Calculated properties

[PBEsol+D3] MgGaAlSe2STe (P1): me* = 0.23 m_e
[r2SCAN] hexagonal YSeF (P6₃mc, No. 186): me* = 1.16 m_e
[r2SCAN] tetragonal BeHg₂CdTe₄ (I-4, No. 82): me* = 0.07 m_e
[PBEsol] orthorhombic Ti₂N₂O (Cmc2₁, No. 36): me* = 0.92 m_e
[r2SCAN] rhombohedral BiInK₂I₆ (R3, No. 146): me* = 0.36 m_e
[HSE06] monoclinic Zn₂Li₂Na₂SeS₃ (Cm, No. 8): me* = 0.22 m_e
[r2SCAN] tetragonal Na₂RbH₂F (I4/mmm, No. 139): me* = 1.14 m_e
[BLYP] orthorhombic Cu₂SiSe₃ (Cmc2₁, No. 36): me* = 0.10 m_e
[r2SCAN+SOC] tetragonal Hf₂N₂S (I4/mmm, No. 139) (remark: doubtful): me* = 0.35 m_e
[r2SCAN] monoclinic Cd₂Pb₄S₃Se₃ (C2/m, No. 12): me* = 0.38 m_e
[LDA+SOC] CsScSe2 (P-3m1): me* = 0.58 m_e
[PBEsol] monoclinic Zn₃PbTeSe₃ (Pm, No. 6): me* = 0.28 m_e
[rMS-RPBEl] Li3LuSc2Te6 (P-31m): me* = 0.56 m_e
[r2SCAN] rhombohedral InYAg₂I₆ (R3, No. 146): me* = 0.59 m_e
[r2SCAN] orthorhombic Hf₂PbSrS₄O₂ (Imm2, No. 44) (remark: doubtful): me* = 0.39 m_e
[r2SCAN] rhombohedral LaCaAsTe (R3m, No. 160): me* = 0.37 m_e
[r2SCAN] trigonal K₃H₂Cl (P-3m1, No. 164): me* = 0.53 m_e
[r2SCAN] NaRuF6 (P312) (remark: doubtful): me* = 8.50 m_e
[PBEsol+D3] tetragonal In₂Cd₄ZnS₈ (I-4m2, No. 119): me* = 0.15 m_e
[mBEEF] Cd2BeZnS3Se (Pm): me* = 0.21 m_e
[r2SCAN+D3(BJ)] tetragonal Ca₃SbBr₂Cl (P4/mmm, No. 123): me* = 0.41 m_e
[PBEsol] orthorhombic Mg₄STeSe₂ (Amm2, No. 38): me* = 0.20 m_e
[r2SCAN] tetragonal Ca₂SeH₂ (I4/mmm, No. 139): me* = 0.50 m_e
[r2SCAN] orthorhombic GaInCs₂H₄ (Amm2, No. 38): me* = 0.14 m_e